{"compound": "Cs2PSbSn2", "space_group": "No. 156", "method": "MS2", "formation energy [eV per atom]": -0.32}
{"compound": "Al2BiGaIn3P5", "space_group": "No. 8", "method": "optB86b-vdW", "remark": "doubtful: it includes the strain energy of another functional's geometry", "formation energy [eV per atom]": -0.23}